[PBEsol] HfRu, (110) film, about 9 Å thick, with Ti for the outermost Hf: electron work function = 4.1 eV
[vdW-DF2] monoclinic tungsten diphosphide, (100) face, film 7.4 angstroms in thickness: electron work function = 4.7 eV
[LDA] PdNiB (space group Pmn21), (100) surface, 7.7 Å film: electron work function = 5.3 eV
[HSEsol] Ge2SSe, antimony substituting for sulfur (site 1 of 2) in a sheet, dopant: Sb, 25%: electron work function = 4.6 eV
[PBEsol] IrCo, thin film exposing the (001) face, around 9 Å thick, {311} surface in the parent cubic setting, substitutional Al on the outermost Ir sites: electron work function = 4.4 eV
[r2SCAN] CoAl6 (space group Immm), (110) face, film 11.3 angstroms in thickness: electron work function = 4.3 eV
[PBE] Co2CdSi (space group P4/mmm), (110) face, film 7.9 angstroms in thickness: electron work function = 4.5 eV
[revPBE] TiVSi4 (space group P2/c), (001) surface, 8.1 Å film: electron work function = 3.9 eV
[PW91] aluminium arsenide (AlAs), thin film exposing the (001) face, about 8 Å thick, with gallium in place of the outermost aluminum: electron work function = 4.8 eV
[LDA] WGeSi, thin film exposing the (110) face, about 9 Å thick, with tin in place of the outermost germanium: electron work function = 4.8 eV
[TPSS] Na2MgPb (space group P63/mmc), (10-10) surface, 8.9 Å film: electron work function = 3.0 eV
[PBEsol] Cu6Zn (space group C2/m), (100) face, film 10.3 angstroms in thickness: electron work function = 4.6 eV
[LDA] YGaSe3 (space group P3m1), isolated sheet, 2L (remark: doubtful): electron work function = 6.7 eV
[PBE] B27 iron monoboride, (010) face, film 8.8 angstroms in thickness: electron work function = 4.8 eV [experiment: FeB (Pnma): work function = 3.6 eV]
[PBE] FeSi-type OsSi (space group P213), (001) surface, 9.5 Å film: electron work function = 4.9 eV
[PBEsol] TiAgAl2 (space group P4/mmm), (110) face, film 6.1 angstroms in thickness: electron work function = 4.3 eV
[PBEsol] IrCo2 (space group C2/c), (001) face, film 10.4 angstroms in thickness: electron work function = 5.3 eV
[r2SCAN+rVV10] TaNb2N3 (space group P-62m), (10-10) face, film 13.4 angstroms in thickness: electron work function = 4.1 eV
[PBEsol] tungsten mononitride (WN) (space group P63mc), (10-10) face, film 10.0 angstroms in thickness: electron work function = 4.9 eV [experiment: WN (phase not stated): work function = 5 eV (capacitor top electrode material)]
[PBE+D3(BJ)] TaSnS4 (space group P2/m), isolated sheet, 1L nanosheet: electron work function = 5.5 eV
[LDA] TiGeSb (space group P4/nmm), (100) surface, 5.5 Å film: electron work function = 4.3 eV
[PBE] B2 PtAl (space group Pm-3m), (110) face, film 10.9 angstroms in thickness: electron work function = 4.8 eV
[PBEsol] PTaC2 (space group R3m), (11-20) face, film 9.1 angstroms in thickness: electron work function = 3.8 eV
[optB88-vdW] Pt3Hg (space group Pm-3m), (111) face, film 9.3 angstroms in thickness: electron work function = 5.0 eV
[BLYP] Ti4C3N (space group R-3m), (11-20) surface, 7.6 Å film: electron work function = 3.3 eV
[PBEsol] PtCuAl2 (space group P21), (100) surface, 4.7 Å film: electron work function = 4.6 eV
[LDA] TiNbN2 (space group I41/amd), (001) face, film 8.6 angstroms in thickness: electron work function = 3.1 eV
[PBEsol] PtPdSi2 (space group Pmc21), (010) face, film 6.1 angstroms in thickness: electron work function = 4.8 eV
[PBE] Fe2Pt3Ni (space group P2/m), (001) face, film 19.8 angstroms in thickness: electron work function = 5.1 eV
[PBEsol] MnBi2Te4, neutral manganese-on-bismuth antisite defect in a sheet, periodic cell with 28 atoms (remark: doubtful): electron work function = 4.7 eV
[LDA] TiSi, (010) film, about 10 Å thick, with Zr for the outermost Ti: electron work function = 3.5 eV
[PBE] silver subfluoride (Ag2F) (space group P-3m1), (10-10) surface, 5.1 Å film: electron work function = 6.0 eV